Computed values

## Cs2Tl2Al3F13 (P4/mmm)
r2SCAN results
formation energy: -3.3 eV per atom

## Li2Ni3SnO8 (C2/m)
r²SCAN+U results
formation energy: -1.4 eV per atom

## WCaSrBaO6 (#8)
r2SCAN results
formation energy: -3.1 eV per atom

## PtNi2Mn (#123)
PBE results
formation energy: -0.2 eV per atom

## RuZn2H6 (Fm-3m)
r2SCAN results
formation energy: 0.0 eV per atom

## Cs2LaIO6 (P63mc)
r²SCAN+rVV10 results
formation energy: -1.8 eV per atom

## LiRhGe (Pnma)
r2SCAN results
formation energy: -0.6 eV per atom

## SnNi3 (#225)
r2SCAN results
formation energy: -0.1 eV per atom
experimental value: SnNi3 (P63/mmc): formation enthalpy = -97.3 kJ/mol (298 K)

## MoSmTe5 (#2)
r2SCAN results
formation energy: -0.7 eV per atom

## AuCa (#221)
r2SCAN results
formation energy: -0.8 eV per atom

## CO (#198)
r²SCAN+rVV10 results
formation energy: -0.4 eV per atom

## CuPr2TlO6 (#14)
r2SCAN results
formation energy: -2.1 eV per atom